DFT results

r2SCAN run on GeSe (R3m) finished: potential-well depth of the polar phase (upper limit) = 32.5 meV per atom, energy of the nonpolar reference structure relative to the polar phase = 32.5 meV per atom